SnO$_{2}$ in the amorphous state, reaction Sn-O + HBr → Sn-Br + H-O of one molecule with one Sn-O bond, product state at one 2.04 Å bond chosen for a low-energy transition state, attacked Sn bonded to 6 O, leaving O bonded to 3 Sn at 100° and 121° to that bond / r2SCAN+rVV10 (remark: a learned potential made the glass; other bonds change too; the molecule splits at another bond first; the attacked bond doesn't fully break) / Sn···O separation of the attacked centre and the leaving atom: 2.16 angstrom / distance of the molecule's bromine atom from the attacked tin atom: 2.66 angstrom / distance between the Br of the molecule and the transferred H: 3.23 angstrom / leaving O–transferred H separation: 1.04 angstrom